Simulation summary

MoGaYO₆ in P2₁/c; r2SCAN meta-GGA; density 5.57 g/cm³; energy above competing phases 68 meV/atom; cohesive energy 5.90 eV/atom
AlMn₃LaN₄ in P4/mmm; r2SCAN meta-GGA; net magnetic moment 0.00 μB/atom
GeSb₂Se₇ in P1̄; r2SCAN+rVV10; density 4.83 g/cm³; energy above competing phases 45 meV/atom; cohesive energy 3.05 eV/atom
Mg₃NiFe₂O₁₀B₂ in Pbam; r2SCAN+U; bulk modulus 174 GPa
Ni₉Ge in P4/mmm; r2SCAN meta-GGA; bulk modulus 212 GPa
Ta₄Ge in C2; r2SCAN meta-GGA; net magnetic moment 0.00 μB/atom
Au₂VN in C2/m; r2SCAN meta-GGA; calculated band gap 0.00 eV
Ga₅CrNb₁₂C₆ in Amm2; r2SCAN meta-GGA; net magnetic moment 0.00 μB/atom